GFN1-xTB (tight binding) predicts that TiO$_{2}$ [P6$_{4}$22] (biaxially strained by -3% in the (0001) plane, cell otherwise fixed) has a hole mass (harmonic mean over directions) of 2.638 m_e, an energy relative to the unstrained cell of 11.44 meV/atom and a mean in-plane stress, positive in tension of -3.710 GPa. Experimentally, unstrained TiO2 (anatase, I41/amd) has a hole mass of 0.8 m_e (298 K).

DFT-LDA predicts that HfGeO$_{4}$ [Cmmm] has a hole mass (harmonic mean over directions) of 1.630 m_e.

DFT-LDA gives Na4ZrCO6 [C2] (+3% biaxial strain in the (010) plane) (remark: doubtful) a hole mass (harmonic mean over directions) of 4.366 m_e.

DFT (PBE) gives Zn$_{7}$S$_{3}$Se$_{2}$Te$_{2}$ [Imm2] a hole mass (harmonic mean over directions) of 0.375 m_e.

DFT (PBEsol) predicts that KGeI$_{3}$ [Pm$\bar{3}$m] (remark: doubtful: the gap is so narrow that the bands may be inverted) has a hole mass (harmonic mean over directions) of 0.021 m_e.

DFT (PBEsol) predicts that GaAlB$_{2}$N$_{4}$ [Cm] ((100) in-plane biaxial strain of -3%) has a hole mass (harmonic mean over directions) of 0.752 m_e, an energy relative to the unstrained cell of 29.64 meV/atom and a mean in-plane stress, positive in tension of -19.77 GPa.

DFT-LDA gives Zn2HfO4 [Fd-3m] (remark: doubtful) a hole mass (harmonic mean over directions) of 1.628 m_e.

PBEsol+D3(BJ) gives InGaAlP$_{3}$ [Cm] (pressurized to 1 GPa) a hole mass (harmonic mean over directions) of 0.266 m_e.